At the GGA-PBEsol level, the neutral V_{Mg} defect in Na3Mg2BiO6 (C2/m) (36 atoms per supercell, pure elements as reference) shows an E_form of 8.70 eV.